Computed values

AlSc (Pm-3m, No. 221), anti-site disordering, S = 0.00, where S = 1 is full order and S = 0 a random alloy, magnetic moments started ferromagnetic / PBEsol (remark: the lattice partly rebuilt itself on relaxing; a cell changed shape, which a film might not allow; relaxed without spin) / root-mean-square displacement of the atoms from their lattice sites: 0.76 Å / largest principal strain against the perfect crystal at equal volume (in any cell, uncertain by up to 2 points): 4.5 %
clean (110) surface of molybdenum, band of the bend of CH bonded to two C and Co (mixed with the C-C stretch of CH bonded to two C and Co; the 4th highest in wavenumber of 6 such; 2 modes per cell) at the reacting site after the step CoCp(CO)2 → Co(C5H5)(CO)* + CO*, 1.1 nm² surface cell / PBEsol (remark: such values missed their lab check in r2SCAN+rVV10; the product may have lower forms) / harmonic wavenumber (intensity-weighted mean): 965 cm-1
HfO2 (Pca21), Al on Hf's site next to interstitial H, charge -1, spin 1/2, about C1 symmetry, nucleus: Al with 6 O at 1.87 to 2.04 Å, part of the defect, 3.9 Å from the atom with the most spin / HSE06 (remark: this charge is never the stable one; the electron may be partly the host's own) / quadrupole coupling eQVzz/h of ²⁷Al: 3.01 MHz / field-gradient asymmetry η: 0.75 / net spin on the atom (in its Voronoi cell): 0.000 electrons
rupture of the silicon-silicon bond in SiH(OSiH$_3$)$_2$-SiH$_3$ (a molecular model of native oxide on Si) on attack by the NH$_2$O⁻ ion in water, extra explicit waters: 3, etchant: 1 M, mechanism: associative / ωB97M-V/SMD//B3LYP-D4 (remark: this method missed its lab check; in ωB97M-V/SMD it lies below a neighboring minimum, so is no barrier from that side) / Gibbs energy of the first transition state relative to the separated reactants (Si-O forms and H transfer, 25 °C): 24.1 kJ/mol